DFT results

formula & space group & system & method & remark & result \\
\hline
CaF2 & Fm-3m & fluorite-type structure, in shear on (111) along [11-2], other stresses relaxed & r²SCAN & past the first instability in r2SCAN & relative volume change at 28% shear strain 5.6 % \\
bare TiN(100) & - & reaction APTES → Si(OEt)2(C3H8N)* + OEt* (APTES = (3-aminopropyl)triethoxysilane), 1.16 nm² cell & optB88-vdW//r2SCAN+rVV10 & r2SCAN+rVV10 missed its lab check on barriers; crowded by its periodic images & surface reaction barrier starting from the adsorbed state 0.74 eV; E_TS − E(separated reactants) -2.06 eV \\
loss of the cyclo-CCHCHCHCH ligand from Rh(cyclo-CCHCHCHCH)(CO)2* to the Rh(111) surface, leaving Rh(CO)2* & - & - & optB88-vdW//rev-vdW-DF2 & this method puts whole depositions too far uphill; a ligand is bound by another atom than usual & reaction energy E_rxn, non-interacting separate adsorbates 0.72 eV \\
m-ZrO2 & - & N_i center, in its lowest form at each charge & r²SCAN & not checked against measurements & relaxation volume in charge state +1 with the Fermi level at the valence band maximum 2.2 Å3; relaxation volume at charge +1, Fermi level at the bottom of the conduction band 2.3 Å3; linear strain dependence of the formation energy under in-plane biaxial tension on (001), defect charge +1, Fermi level pinned at the valence band edge -76 meV/%; strain derivative of the defect formation energy under uniaxial tension along [100], charge state +1, Fermi level at the VBM 9 meV/% \\
4H-SiC & - & Ge_Si–V_C complex, 4H polytype, charge -1, spin 1/2, on the hexagonal site of C and the hexagonal site of Si, about C1 symmetry, nucleus: Si with 3 C at 1.89 to 2.00 Å and 1 Si at 2.56 Å, 3.07 Å from the atom with the most spin & r2SCAN on HSE06 geometries & - & net unpaired spin inside the atomic Voronoi polyhedron 0.071 electrons \\
diamond-cubic Ge & Fd-3m & interstitial Al, charge +1 & GGA-PBEsol & from a small supercell, whose images affect the defect strongly; the host's gap nearly or wholly closes in this functional & stretching force constant between aluminum and each of its 4 nearest germanium atoms 3.7 eV/Å²; radial spring constant between aluminum and the 5th to 10th closest germanium atoms 1.6 eV/Å² \\
amorphous SiBCN network in which 8% of the atoms are hydrogen (simulation cell Si28B24N54C8H10) & - & one CH4 molecule, at one cell's bottleneck, in a ring of 5 Si, 3 B, 2 C and 6 N atoms, centred 1.58 Å from the nearest atom of the undisturbed glass, closest contact H to B 1.81 Å, at the transition state & r2SCAN+rVV10 & the glass is a bond-switching model; for the intact gas, which may also react with the glass & atoms-in-molecules (AIM) net molecular charge -0.02 e; maximum intramolecular bond length d_max 1.095 Å; largest atomic displacement u_max (glass atoms only) 1.13 Å; glass deformation energy E_def 0.70 eV \\
α-quartz SiO2 & P3221 & C on Si's site next to Ge on Si's site, charge -1, spin 1/2, about C1 symmetry, nucleus: O with 1 C at 1.40 Å and 1 Si at 1.62 Å, 4.07 Å from the atom with the most spin & DD-PBE0 on HSE06 geometries & this charge is never the stable one & ¹⁷O isotropic hyperfine coupling constant -14.6 MHz; anisotropic ¹⁷O hyperfine coupling constant b (A∥ = a + 2b) -2.81 MHz; oxygen-17 quadrupole coupling constant (QCC) -9.87 MHz; net unpaired spin inside the atomic Voronoi polyhedron 0.016 electrons \\